{"formula": "TaFe2B2", "sg": "I4/mmm", "xc": "r2SCAN+rVV10", "remark": "the magnetic order is undecided", "largest atom-resolved magnetic moment [μ_B]": 1.99, "net magnetization [T]": 0.00, "abs((N_↑ − N_↓)/(N_↑ + N_↓)) at EF [%]": 0.00, "energy by which FM order is favored over the best competing order [meV per magnetic atom]": -1}
{"formula": "Ce2Cu2Zn", "sg": "C2/m", "xc": "r2SCAN", "remark": "the magnetic order is undecided", "largest atom-resolved magnetic moment [μ_B]": 0.98, "net magnetization [T]": 0.25, "abs((N_↑ − N_↓)/(N_↑ + N_↓)) at EF [%]": 42, "energy by which FM order is favored over the best competing order [meV per magnetic atom]": 4}
{"formula": "Fe3Ni6Ga", "sg": "P21/m", "xc": "r2SCAN", "formation energy per atom [eV per atom]": -0.15}
{"formula": "α-divanadium pentoxide", "sg": "Pmmn", "case": "neutral vanadium vacancy, V-rich", "xc": "r2SCAN+U", "formation enthalpy [eV]": 10.52}